DFT results

| formula | space group | system | theory | result |
|---|---|---|---|---|
| ordered Hf$_{0.8}$Zr$_{0.2}$S$_2$ | - | arsenic atom occupying a sulfur lattice site (site 3 of 3) in a sheet, dopant: As, 5% | PBEsol | vertical height h between the lowest and highest atoms 3.162 Å; average distance from the dopant site to its 3 nearest neighbors 2.671 Å; ΔA$_{atom}$/A$_{atom}$ -0.490 % |
| carbon | - | substitutional boron in a sheet, dopant: B, 3.12% | PBE | vertical height h between the lowest and highest atoms 0.000 Å; average distance from the dopant site to its 3 nearest neighbors 1.494 Å; ΔA$_{atom}$/A$_{atom}$ 1.046 % |
| titanium trichloride | - | lead atom occupying a titanium lattice site in a sheet, dopant: Pb, 12.5% | PBE | vertical height h between the lowest and highest atoms 2.950 Å; average distance from the dopant site to its 6 nearest neighbors 2.833 Å; ΔA$_{atom}$/A$_{atom}$ 6.775 % |
| Na$_2$H$_6$SnO$_6$ | R$\bar{3}$ | freestanding sheet, 2-layer-thick film | PBE+D3(BJ) | vertical height h between the lowest and highest atoms 8.364 Å; mean spacing of neighbouring layers 4.560 Å |